Computed values

gaseous C6F14, name: perfluorohexane by binary-encounter-Bethe (BEB) theory on G0W0 levels//ωB97X-D3(BJ) (remark: not checked against measurements) -> electron-impact ionization rate coefficient (Maxwellian electrons, kT = 2 eV) 3.8e-17 m³/s, electron-impact ionization rate coefficient (Maxwellian electrons, kT = 3 eV) 7.2e-16 m³/s, electron-impact ionization rate coefficient (Maxwellian electrons, kT = 5 eV) 9.5e-15 m³/s, electron-impact ionization rate coefficient (Maxwellian electrons, kT = 10 eV) 8.6e-14 m³/s
gaseous PdH(hfac), name: (hexafluoroacetylacetonato)hydridopalladium by binary-encounter-Bethe (BEB) theory on Hartree-Fock orbitals with an ωB97M-V threshold (remark: not checked against measurements) -> electron-impact ionization rate coefficient (Maxwellian electrons, kT = 2 eV) 1.9e-16 m³/s, electron-impact ionization rate coefficient (Maxwellian electrons, kT = 3 eV) 1.7e-15 m³/s, electron-impact ionization rate coefficient (Maxwellian electrons, kT = 5 eV) 1.4e-14 m³/s, electron-impact ionization rate coefficient (Maxwellian electrons, kT = 10 eV) 9.1e-14 m³/s
gaseous Rh(OH)3, name: trihydroxorhodium by binary-encounter-Bethe (BEB) theory on G0W0 levels//ωB97X-D3(BJ) (remark: not checked against measurements) -> electron-impact ionization rate coefficient (Maxwellian electrons, kT = 2 eV) 3.4e-16 m³/s, electron-impact ionization rate coefficient (Maxwellian electrons, kT = 3 eV) 2.6e-15 m³/s, electron-impact ionization rate coefficient (Maxwellian electrons, kT = 5 eV) 1.6e-14 m³/s, electron-impact ionization rate coefficient (Maxwellian electrons, kT = 10 eV) 8.2e-14 m³/s
gaseous IrCp(NCMe), name: (acetonitrile)(cyclopentadienyl)iridium by binary-encounter-Bethe (BEB) theory on Hartree-Fock orbitals with an ωB97M-V threshold (remark: not checked against measurements) -> electron-impact ionization rate coefficient (Maxwellian electrons, kT = 2 eV) 8.9e-16 m³/s, electron-impact ionization rate coefficient (Maxwellian electrons, kT = 3 eV) 5.8e-15 m³/s, electron-impact ionization rate coefficient (Maxwellian electrons, kT = 5 eV) 3.3e-14 m³/s, electron-impact ionization rate coefficient (Maxwellian electrons, kT = 10 eV) 1.6e-13 m³/s
gaseous TiCl3(dmae), name: trichloro(2-dimethylaminoethoxo)titanium by binary-encounter-Bethe (BEB) theory on G0W0 levels//ωB97X-D3(BJ) (remark: not checked against measurements) -> electron-impact ionization rate coefficient (Maxwellian electrons, kT = 2 eV) 5.7e-16 m³/s, electron-impact ionization rate coefficient (Maxwellian electrons, kT = 3 eV) 5.2e-15 m³/s, electron-impact ionization rate coefficient (Maxwellian electrons, kT = 5 eV) 3.7e-14 m³/s, electron-impact ionization rate coefficient (Maxwellian electrons, kT = 10 eV) 2e-13 m³/s
gaseous Zr(GeH3)(NMe2)3, name: tris(dimethylamido)(germyl)zirconium by binary-encounter-Bethe (BEB) theory on Hartree-Fock orbitals with an ωB97M-V threshold (remark: not checked against measurements) -> electron-impact ionization rate coefficient (Maxwellian electrons, kT = 2 eV) 1.3e-15 m³/s, electron-impact ionization rate coefficient (Maxwellian electrons, kT = 3 eV) 8.3e-15 m³/s, electron-impact ionization rate coefficient (Maxwellian electrons, kT = 5 eV) 4.8e-14 m³/s, electron-impact ionization rate coefficient (Maxwellian electrons, kT = 10 eV) 2.3e-13 m³/s
gaseous BMe3(OH2), name: aquatrimethylboron by binary-encounter-Bethe (BEB) theory on G0W0 levels//ωB97X-D3(BJ) (remark: not checked against measurements) -> electron-impact ionization rate coefficient (Maxwellian electrons, kT = 2 eV) 2.7e-16 m³/s, electron-impact ionization rate coefficient (Maxwellian electrons, kT = 3 eV) 2.5e-15 m³/s, electron-impact ionization rate coefficient (Maxwellian electrons, kT = 5 eV) 1.8e-14 m³/s, electron-impact ionization rate coefficient (Maxwellian electrons, kT = 10 eV) 1e-13 m³/s
gaseous CHClBr2, name: dibromochloromethane by binary-encounter-Bethe (BEB) theory on G0W0 levels//ωB97X-D3(BJ) (remark: not checked against measurements) -> electron-impact ionization rate coefficient (Maxwellian electrons, kT = 2 eV) 3.6e-16 m³/s, electron-impact ionization rate coefficient (Maxwellian electrons, kT = 3 eV) 3.2e-15 m³/s, electron-impact ionization rate coefficient (Maxwellian electrons, kT = 5 eV) 2.1e-14 m³/s, electron-impact ionization rate coefficient (Maxwellian electrons, kT = 10 eV) 1.1e-13 m³/s
gaseous ScCl2(OtBu), name: (tert-butoxo)dichloroscandium by binary-encounter-Bethe (BEB) theory on G0W0 levels//ωB97X-D3(BJ) (remark: not checked against measurements) -> electron-impact ionization rate coefficient (Maxwellian electrons, kT = 2 eV) 4.1e-16 m³/s, electron-impact ionization rate coefficient (Maxwellian electrons, kT = 3 eV) 4e-15 m³/s, electron-impact ionization rate coefficient (Maxwellian electrons, kT = 5 eV) 2.9e-14 m³/s, electron-impact ionization rate coefficient (Maxwellian electrons, kT = 10 eV) 1.6e-13 m³/s
gaseous SiCpH3, name: (cyclopentadienyl)silane by binary-encounter-Bethe (BEB) theory on G0W0 levels//ωB97X-D3(BJ) (remark: not checked against measurements) -> electron-impact ionization rate coefficient (Maxwellian electrons, kT = 2 eV) 5.5e-16 m³/s, electron-impact ionization rate coefficient (Maxwellian electrons, kT = 3 eV) 4e-15 m³/s, electron-impact ionization rate coefficient (Maxwellian electrons, kT = 5 eV) 2.5e-14 m³/s, electron-impact ionization rate coefficient (Maxwellian electrons, kT = 10 eV) 1.2e-13 m³/s
gaseous Ga(OAc)3, name: tris(acetato)gallium by binary-encounter-Bethe (BEB) theory on Hartree-Fock orbitals with an ωB97M-V threshold (remark: not checked against measurements) -> electron-impact ionization rate coefficient (Maxwellian electrons, kT = 2 eV) 1.7e-16 m³/s, electron-impact ionization rate coefficient (Maxwellian electrons, kT = 3 eV) 2e-15 m³/s, electron-impact ionization rate coefficient (Maxwellian electrons, kT = 5 eV) 1.7e-14 m³/s
gaseous Ti(SiCl3)Cl3, name: trichloro(trichlorosilyl)titanium by binary-encounter-Bethe (BEB) theory on G0W0 levels//ωB97X-D3(BJ) (remark: not checked against measurements) -> electron-impact ionization rate coefficient (Maxwellian electrons, kT = 2 eV) 4.3e-16 m³/s, electron-impact ionization rate coefficient (Maxwellian electrons, kT = 3 eV) 4.4e-15 m³/s, electron-impact ionization rate coefficient (Maxwellian electrons, kT = 5 eV) 3.3e-14 m³/s, electron-impact ionization rate coefficient (Maxwellian electrons, kT = 10 eV) 1.8e-13 m³/s
gaseous Rh(C5Me5)(CO)2, name: dicarbonyl(pentamethylcyclopentadienyl)rhodium by binary-encounter-Bethe (BEB) theory on G0W0 levels//ωB97X-D3(BJ) (remark: not checked against measurements) -> electron-impact ionization rate coefficient (Maxwellian electrons, kT = 2 eV) 1.8e-15 m³/s, electron-impact ionization rate coefficient (Maxwellian electrons, kT = 3 eV) 1.1e-14 m³/s, electron-impact ionization rate coefficient (Maxwellian electrons, kT = 5 eV) 5.8e-14 m³/s, electron-impact ionization rate coefficient (Maxwellian electrons, kT = 10 eV) 2.8e-13 m³/s
gaseous ScCl3(CO), name: carbonyltrichloroscandium by binary-encounter-Bethe (BEB) theory on G0W0 levels//ωB97X-D3(BJ) (remark: not checked against measurements) -> electron-impact ionization rate coefficient (Maxwellian electrons, kT = 2 eV) 2.9e-16 m³/s, electron-impact ionization rate coefficient (Maxwellian electrons, kT = 3 eV) 2.9e-15 m³/s, electron-impact ionization rate coefficient (Maxwellian electrons, kT = 5 eV) 2.1e-14 m³/s, electron-impact ionization rate coefficient (Maxwellian electrons, kT = 10 eV) 1.1e-13 m³/s
gaseous CH3CHFCH3, name: 2-fluoropropane by binary-encounter-Bethe (BEB) theory on G0W0 levels//ωB97X-D3(BJ) (remark: not checked against measurements) -> electron-impact ionization rate coefficient (Maxwellian electrons, kT = 2 eV) 7e-17 m³/s, electron-impact ionization rate coefficient (Maxwellian electrons, kT = 3 eV) 8.7e-16 m³/s, electron-impact ionization rate coefficient (Maxwellian electrons, kT = 5 eV) 7.9e-15 m³/s, electron-impact ionization rate coefficient (Maxwellian electrons, kT = 10 eV) 5.2e-14 m³/s
gaseous CH2ClBr, name: bromochloromethane by binary-encounter-Bethe (BEB) theory on G0W0 levels//ωB97X-D3(BJ) (remark: not checked against measurements) -> electron-impact ionization rate coefficient (Maxwellian electrons, kT = 2 eV) 2.5e-16 m³/s, electron-impact ionization rate coefficient (Maxwellian electrons, kT = 3 eV) 2.2e-15 m³/s, electron-impact ionization rate coefficient (Maxwellian electrons, kT = 5 eV) 1.5e-14 m³/s, electron-impact ionization rate coefficient (Maxwellian electrons, kT = 10 eV) 7.6e-14 m³/s
gaseous CH2=CMeCOOMe, name: methyl methacrylate by binary-encounter-Bethe (BEB) theory on G0W0 levels//ωB97X-D3(BJ) (remark: not checked against measurements) -> electron-impact ionization rate coefficient (Maxwellian electrons, kT = 2 eV) 2.4e-16 m³/s, electron-impact ionization rate coefficient (Maxwellian electrons, kT = 3 eV) 2.2e-15 m³/s, electron-impact ionization rate coefficient (Maxwellian electrons, kT = 5 eV) 1.7e-14 m³/s, electron-impact ionization rate coefficient (Maxwellian electrons, kT = 10 eV) 9.6e-14 m³/s
gaseous Ta(OMe), name: methoxotantalum by binary-encounter-Bethe (BEB) theory on G0W0 levels//ωB97X-D3(BJ) (remark: not checked against measurements) -> electron-impact ionization rate coefficient (Maxwellian electrons, kT = 2 eV) 2.7e-15 m³/s, electron-impact ionization rate coefficient (Maxwellian electrons, kT = 3 eV) 1.1e-14 m³/s, electron-impact ionization rate coefficient (Maxwellian electrons, kT = 5 eV) 4e-14 m³/s, electron-impact ionization rate coefficient (Maxwellian electrons, kT = 10 eV) 1.3e-13 m³/s
gaseous SiCpCl2, name: dichloro(cyclopentadienyl)silicon by binary-encounter-Bethe (BEB) theory on G0W0 levels//ωB97X-D3(BJ) (remark: not checked against measurements) -> electron-impact ionization rate coefficient (Maxwellian electrons, kT = 2 eV) 6.8e-16 m³/s, electron-impact ionization rate coefficient (Maxwellian electrons, kT = 3 eV) 5.1e-15 m³/s, electron-impact ionization rate coefficient (Maxwellian electrons, kT = 5 eV) 3.2e-14 m³/s, electron-impact ionization rate coefficient (Maxwellian electrons, kT = 10 eV) 1.6e-13 m³/s
gaseous WSF4, name: tetrafluorosulfidotungsten by binary-encounter-Bethe (BEB) theory on G0W0 levels//ωB97X-D3(BJ) (remark: not checked against measurements) -> electron-impact ionization rate coefficient (Maxwellian electrons, kT = 2 eV) 9.6e-17 m³/s, electron-impact ionization rate coefficient (Maxwellian electrons, kT = 3 eV) 1.1e-15 m³/s, electron-impact ionization rate coefficient (Maxwellian electrons, kT = 5 eV) 9.6e-15 m³/s, electron-impact ionization rate coefficient (Maxwellian electrons, kT = 10 eV) 6.2e-14 m³/s
gaseous Ta(NtBu)Cl3, name: (tert-butylimido)trichlorotantalum by binary-encounter-Bethe (BEB) theory on G0W0 levels//ωB97X-D3(BJ) (remark: not checked against measurements) -> electron-impact ionization rate coefficient (Maxwellian electrons, kT = 2 eV) 5.1e-16 m³/s, electron-impact ionization rate coefficient (Maxwellian electrons, kT = 3 eV) 4.9e-15 m³/s, electron-impact ionization rate coefficient (Maxwellian electrons, kT = 5 eV) 3.5e-14 m³/s, electron-impact ionization rate coefficient (Maxwellian electrons, kT = 10 eV) 1.9e-13 m³/s
gaseous SiI4, name: silicon tetraiodide by binary-encounter-Bethe (BEB) theory on G0W0 levels//ωB97X-D3(BJ) (remark: not checked against measurements) -> electron-impact ionization rate coefficient (Maxwellian electrons, kT = 2 eV) 1.3e-15 m³/s, electron-impact ionization rate coefficient (Maxwellian electrons, kT = 3 eV) 9.6e-15 m³/s, electron-impact ionization rate coefficient (Maxwellian electrons, kT = 5 eV) 5.4e-14 m³/s, electron-impact ionization rate coefficient (Maxwellian electrons, kT = 10 eV) 2.3e-13 m³/s
gaseous MgBr(NH2), name: amidobromomagnesium by binary-encounter-Bethe (BEB) theory on G0W0 levels//ωB97X-D3(BJ) (remark: not checked against measurements) -> electron-impact ionization rate coefficient (Maxwellian electrons, kT = 2 eV) 4.4e-16 m³/s, electron-impact ionization rate coefficient (Maxwellian electrons, kT = 3 eV) 3.3e-15 m³/s, electron-impact ionization rate coefficient (Maxwellian electrons, kT = 5 eV) 1.9e-14 m³/s, electron-impact ionization rate coefficient (Maxwellian electrons, kT = 10 eV) 8.6e-14 m³/s
gaseous ZrF3(OH), name: trifluoro(hydroxo)zirconium by binary-encounter-Bethe (BEB) theory on G0W0 levels//ωB97X-D3(BJ) (remark: not checked against measurements) -> electron-impact ionization rate coefficient (Maxwellian electrons, kT = 2 eV) 4.3e-17 m³/s, electron-impact ionization rate coefficient (Maxwellian electrons, kT = 3 eV) 6.2e-16 m³/s, electron-impact ionization rate coefficient (Maxwellian electrons, kT = 5 eV) 6.2e-15 m³/s, electron-impact ionization rate coefficient (Maxwellian electrons, kT = 10 eV) 4.4e-14 m³/s